First-principles data

- L12 Ni3Ga, gallium-site tin (Sn_{Ga}), substituted fraction x = 1/8: LDA electronic DOS in a window of about ±0.4 eV centered on the Fermi energy 1.002 states/eV per atom, cell spin magnetic moment 0.049 μ_B, highest spin magnetic moment among all atomic sites 0.002 μ_B
- MoSeTe (Pnma): PBE+D3(BJ) electronic DOS in a window of about ±0.4 eV centered on the Fermi energy 0.332 states/eV per atom
- ordered Mg0.5Cd0.5Cl2, neutral cadmium vacancy (V_{Cd}) in a sheet, 24-atom cell, chemical potentials of the pure elements: GGA-PBEsol defect formation enthalpy ΔHf 5.01 eV
- K2ZnS2O6 (R-3m): GGA-PBE me* 0.52 m₀
- Hf6ZrC7 (R-3m), Sc substituting for Hf (site 2 of 3), 16.7% Sc: AM05 electronic DOS in a window of about ±0.4 eV centered on the Fermi energy 0.225 states/eV per atom
- ordered Ta0.5Nb0.5C (Pmma), niobium-site tungsten (W_{Nb}), substituted fraction x = 1/8: GGA-PBE (remark: doubtful: it includes the strain energy of another functional's geometry) substitution energy E_sub 1.16 eV
- LaAlTa2O8 (Cm): r²SCAN mass density 6.287 g/cm^3, mean nearest-neighbour (NN) spacing 1.917 angstrom, lattice parameter along the a axis 12.70 angstrom, b-axis lattice constant 3.870 angstrom, c-axis lattice parameter 7.595 angstrom, β (conventional cell) 111.9 degrees
- Ga2InP2As (Imm2), (010) surface, 6.0 Å film: GGA-PBEsol calculated band gap Eg 0.00 eV